Pd6TlBBi (P-6, No. 174) / LAK / density of states within about 0.2 eV of the Fermi level 0.334 states/eV per atom
Ti3Nb3SnSb (R3), on the lattice of Zr3Nb3SnSb / DFT-PBE / density of states within about 0.2 eV of the Fermi level 1.573 states/eV per atom
CrVO4 (Cmmm, No. 65), input structure in space group P2/m / DFT-PBE / density of states within about 0.2 eV of the Fermi level 0.360 states/eV per atom / spin polarisation near the Fermi level 98.39 % / largest spin moment on one atom 1.940 μB / energy relative to the Cmmm structure 0.03 meV/atom; vs expt.: CrVO4 (CrVO4 type, Cmcm): ordered moment = 2.1 μB (for Cr, neutron diffraction)
MnCoB2 (Pmn21), -0.5% uniaxial strain along [100] / DFT-PBEsol / density of states within about 0.2 eV of the Fermi level 0.522 states/eV per atom / spin polarisation near the Fermi level -44.65 % / largest spin moment on one atom 1.656 μB / energy relative to the unstrained cell 0.237 meV/atom / uniaxial stress, positive in tension -1.821 GPa